GGA-PBEsol predicts that Al substituting for Si (next to 3 N and 1 O) in BaSi6N8O (Cm) (1 in 12) (remark: doubtful: it relaxed to a cell whose proportions differ from the given one's by over 8%) has a net spin moment of the cell of 0.092 μB and a largest spin moment on one atom of 0.015 μB.
PBEsol+D3(BJ) gives the point defect Sn_{Sb} in a sheet of ordered BiSbSe0.5Te2.5 (on 1 of 4 sublattice sites) (remark: doubtful) a net spin moment of the cell of 0.000 μB and a largest spin moment on one atom of 0.000 μB.
PW91 gives the neutral point defect V_{F} (site 6 of 8) in Ba3CdF8 (Pm, #6) (calculated in a cell of 24 atoms) (remark: doubtful) a net spin moment of the cell of 0.226 μB and a largest spin moment on one atom of 0.029 μB.
r2SCAN meta-GGA gives the point defect Zr_{Y} in Y2ZnSe4 spinel (with 25% zirconium) (remark: doubtful: the moment doesn't fit the electron count, so bands are partly filled on this k-mesh) a net spin moment of the cell of 0.531 μB and a largest spin moment on one atom of 0.281 μB.